Calculated properties

BiBaLi in #129
functional: hybrid DFT (HSE06)
theoretical least direct gap: 0.67 eV

CaSiH6 in #15
functional: DFT (PBE)
theoretical least direct gap: 2.42 eV

Li2OH3F3 in #36
functional: DFT (PBE)
theoretical least direct gap: 6.84 eV

ThP2Se6 in P42/m
functional: hybrid DFT (HSE06)
theoretical least direct gap: 2.64 eV

Be2CaO3 in #36
functional: hybrid DFT (HSE06)
theoretical least direct gap: 6.61 eV

ordered AgIn0.5Al0.5Te2 in #82
functional: hybrid DFT (HSE06)
theoretical least direct gap: 1.52 eV

Cr2SrK2O8 in #166
functional: hybrid DFT (HSE06)
theoretical least direct gap: 4.46 eV

RhAl3O6 in #8
functional: hybrid DFT (HSE06)
theoretical least direct gap: 3.91 eV

CuLa2RbS6 in #12
functional: hybrid DFT (HSE06)
theoretical least direct gap: 2.34 eV

PaOF3 in #9
functional: hybrid DFT (HSE06)
theoretical least direct gap: 5.04 eV

ScNiAs in F-43m
functional: DFT (PBE)
theoretical least direct gap: 1.18 eV

PdSiBr7 in P-1
functional: hybrid DFT (HSE06)
theoretical least direct gap: 1.13 eV

KSbF6 in #148
functional: PBE0
theoretical least direct gap: 8.85 eV
density: 2.42 g/cm³
energy above competing phases: -258 meV/atom
experiment: KSbF6 (cubic, Ia-3): density 3.457 g/cm³

wolframite-type TaScO4
functional: hybrid DFT (HSE06)
theoretical least direct gap: 5.84 eV

TlBr in R-3
functional: hybrid DFT (HSE06)
theoretical least direct gap: 2.87 eV
experiment: TlBr (Pm-3m): smallest direct gap 3.02 eV

SnGa2Se3 in #156
functional: hybrid DFT (HSE06)
theoretical least direct gap: 1.57 eV

Cs2GeSe3 in C2/m
functional: hybrid DFT (HSE06)
theoretical least direct gap: 2.77 eV

Th2CN4 in #69
functional: hybrid DFT (HSE06)
theoretical least direct gap: 3.14 eV

LuBO3 in #4
functional: r2SCANh
theoretical least direct gap: 6.99 eV
density: 7.71 g/cm³
energy above competing phases: 115 meV/atom
experiment: LuBO3 (phase not stated): density 6.9 g/cm³

Te4O11F2 in #20
functional: DFT (r2SCAN)
theoretical least direct gap: 1.07 eV

NaInSnSe4 in I-4
functional: hybrid DFT (HSE06)
theoretical least direct gap: 2.47 eV

LuAlO3 in Pnma
functional: hybrid DFT (HSE06)
theoretical least direct gap: 7.74 eV
density: 8.36 g/cm³
energy above competing phases: 15 meV/atom
experiment: density 8.34 g/cm³ (perovskite, single crystal)

AgAlTeSe in I212121
functional: HSEsol
theoretical least direct gap: 1.99 eV
theoretical band gap with spin-orbit coupling: 1.81 eV
density: 5.29 g/cm³
energy above competing phases: 18 meV/atom

AgBF5 in #82
functional: hybrid DFT (HSE06)
theoretical least direct gap: 2.89 eV

Sr2As2O3Se2 in #5
functional: hybrid DFT (HSE06)
theoretical least direct gap: 2.73 eV

Cs3Lu2Zn2Cl13 in C2
functional: hybrid DFT (HSE06)
theoretical least direct gap: 5.69 eV

Mn2O3 in #148
functional: DFT (PBE)
theoretical least direct gap: 0.57 eV
experiment: Mn2O3 (ζ, perovskite, P-1): band gap 0.45 eV (direct)

Y2CaNaF9 in #139
functional: r2SCAN0
theoretical least direct gap: 9.88 eV
density: 4.02 g/cm³
energy above competing phases: 29 meV/atom

ZnRb2Te2 in #72
functional: hybrid DFT (HSE06)
theoretical least direct gap: 2.90 eV

perovskite LuGaO3 in Pnma
functional: hybrid DFT (HSE06)
theoretical least direct gap: 5.72 eV
density: 9.08 g/cm³
energy above competing phases: 48 meV/atom
experiment: LuGaO3 (phase not stated): density 8.8 g/cm³

SrLiP in #194
functional: r2SCANh
theoretical least direct gap: 2.34 eV
density: 3.14 g/cm³
energy above competing phases: -72 meV/atom

Fe4Sr3BaO11 in #65
functional: r2SCAN+U
theoretical least direct gap: 1.03 eV